Simulation summary

Sc6SnAs2Te3 in C2/m by r²SCAN => As 4s orbital occupancy per atom 1.6, barycentre of the filled part of the As 4s band referenced to the Fermi energy -11.50 eV, As 4p orbital occupancy per atom 4.1, barycentre of the filled part of the As 4p band referenced to the Fermi energy -3.42 eV, Te 5s orbital occupancy per atom 1.7, barycentre of the filled part of the Te 5s band referenced to the Fermi energy -12.39 eV
La4In5Ge2 in P2/m by r²SCAN => La 5d orbital occupancy per atom 2.1, barycentre of the filled part of the La 5d band referenced to the Fermi energy -1.70 eV, La 4f orbital occupancy per atom 0.1, barycentre of the filled part of the La 4f band referenced to the Fermi energy -1.37 eV, In 5s orbital occupancy per atom 1.1, barycentre of the filled part of the In 5s band referenced to the Fermi energy -5.26 eV
BaCu2SnSe3S in P1 by r²SCAN+rVV10 => Ba 5p orbital occupancy per atom 6.0, barium 5p band centre (filled states only, valence band top at zero) -13.03 eV, Cu 3d orbital occupancy per atom 9.8, copper 3d band centre (filled states only, valence band top at zero) -1.78 eV, Sn 5s orbital occupancy per atom 1.3, tin 5s band centre (filled states only, valence band top at zero) -8.50 eV
ZrTi2Ni2Pd2As4 in Pm by r²SCAN => Zr 4d orbital occupancy per atom 3.1, barycentre of the filled part of the Zr 4d band referenced to the Fermi energy -3.15 eV, Ti 3d orbital occupancy per atom 2.9, barycentre of the filled part of the Ti 3d band referenced to the Fermi energy -2.28 eV, Ni 3d orbital occupancy per atom 8.9, barycentre of the filled part of the Ni 3d band referenced to the Fermi energy -2.41 eV
Pd2Pt in I4/mmm by r²SCAN => Pd 4d orbital occupancy per atom 9.2, barycentre of the filled part of the Pd 4d band referenced to the Fermi energy -2.72 eV, Pt 5d orbital occupancy per atom 8.9, barycentre of the filled part of the Pt 5d band referenced to the Fermi energy -3.12 eV
Bi4MgS7 in Cm by r²SCAN+rVV10 => Bi 6s orbital occupancy per atom 1.9, bismuth 6s band centre (filled states only, valence band top at zero) -10.09 eV, Bi 6p orbital occupancy per atom 2.2, S 3p orbital occupancy per atom 4.8, sulfur 3p band centre (filled states only, valence band top at zero) -2.37 eV
Cs3(SeO4)F in I4/mcm by r²SCAN => Cs 5p orbital occupancy per atom 5.9, cesium 5p band centre (filled states only, valence band top at zero) -5.78 eV, Se 4p orbital occupancy per atom 1.4, selenium 4p band centre (filled states only, valence band top at zero) -4.59 eV, O 2p orbital occupancy per atom 5.0, oxygen 2p band centre (filled states only, valence band top at zero) -1.57 eV
NdAuSb2 in P4/nmm by r²SCAN+rVV10 => Nd 5d orbital occupancy per atom 2.4, barycentre of the filled part of the Nd 5d band referenced to the Fermi energy -2.70 eV, Au 5d orbital occupancy per atom 9.7, barycentre of the filled part of the Au 5d band referenced to the Fermi energy -4.80 eV, Sb 5s orbital occupancy per atom 1.6, barycentre of the filled part of the Sb 5s band referenced to the Fermi energy -9.47 eV
KScGeSe3 in P21/m by r²SCAN+rVV10 => K 3p orbital occupancy per atom 6.0, potassium 3p band centre (filled states only, valence band top at zero) -14.24 eV, Sc 3d orbital occupancy per atom 1.6, Ge 4s orbital occupancy per atom 1.6, germanium 4s band centre (filled states only, valence band top at zero) -7.58 eV, Ge 4p orbital occupancy per atom 2.2
CsKUCl6 in P-31c by r²SCAN+U => Cs 5p orbital occupancy per atom 6.0, cesium 5p band centre (filled states only, valence band top at zero) -7.18 eV, K 3p orbital occupancy per atom 6.0, potassium 3p band centre (filled states only, valence band top at zero) -12.40 eV, U 6d orbital occupancy per atom 2.1, U 5f orbital occupancy per atom 2.7
Nb2Rh3In in P4/mmm by r²SCAN => Nb 4d orbital occupancy per atom 4.0, barycentre of the filled part of the Nb 4d band referenced to the Fermi energy -2.55 eV, Rh 4d orbital occupancy per atom 8.3, barycentre of the filled part of the Rh 4d band referenced to the Fermi energy -2.84 eV, In 5s orbital occupancy per atom 1.0, barycentre of the filled part of the In 5s band referenced to the Fermi energy -6.77 eV
CsCoF4 in P-1 by r²SCAN+U => Cs 5p orbital occupancy per atom 6.0, cesium 5p band centre (filled states only, valence band top at zero) -4.75 eV, Co 3d orbital occupancy per atom 6.6, cobalt 3d band centre (filled states only, valence band top at zero) -4.31 eV, F 2p orbital occupancy per atom 5.7, fluorine 2p band centre (filled states only, valence band top at zero) -2.14 eV